{"formula": "triclinic Cd2 Hg1 S4 Zn1", "sg": "P1, triclinic", "case": "neutral Hg monovacancy, 32-atom supercell, elemental reference states", "xc": "r²SCAN", "defect formation energy [eV]": 3.15}
{"formula": "orthorhombic La2 Ru5 Si4", "sg": "Fmmm, orthorhombic", "case": "neutral H in an interstitial position, 33-atom supercell, elemental reference states", "xc": "SG4", "remark": "doubtful: it includes the strain energy of another functional's geometry", "defect formation energy [eV]": -0.63}
{"formula": "rhombohedral Co6 S8 Sr1", "sg": "R-3, rhombohedral", "case": "neutral S monovacancy (4-fold site), 30-atom supercell, elemental reference states", "xc": "r2SCAN-L", "remark": "doubtful: it includes the strain energy of another functional's geometry", "defect formation energy [eV]": 2.40}
{"formula": "tetragonal Al1 Cu1 V1", "sg": "I4mm, tetragonal", "case": "neutral H in an interstitial position, 27-atom supercell, elemental reference states", "xc": "r²SCAN", "defect formation energy [eV]": -0.01}